Computed values

formula & space group & system & method & remark & critical defect density n$_c$ for a 10% loss of lattice thermal conductivity (LTC) at 300 K [per cm³] & critical defect density n$_c$ for a 50% loss of lattice thermal conductivity (LTC) at 300 K [per cm³] \\
\hline
C & Fd$\bar{3}$m, no. 227 & substitutional vanadium atom, q = -1, 2S = 2, no scattering by free electrons or holes & PBEsol (partly with r2SCAN force constants) + T-matrix and Boltzmann transport & the same calculation in r2SCAN missed its lab check on dopants that give free carriers; leaves out scattering by the defect's spin or reorientation; from a small supercell, whose images affect the defect strongly & 1.4e+18 & 2.1e+19 \\
3C-SiC & F$\bar{4}$3m, no. 216 & antimony substitutional on carbon, charge state +1, free-carrier scattering neglected & HSE06 (partly with r2SCAN force constants) + T-matrix and Boltzmann transport & the same calculation in r2SCAN missed its lab check on dopants that give free carriers; the defect's scattering is probably a little low; may not be converged in the phonon mesh & 1.4e+18 & 3.8e+19 \\